Computed values

[r²SCAN] CuCdGaS3 [Cm]: net spin moment = 0.00 μB per atom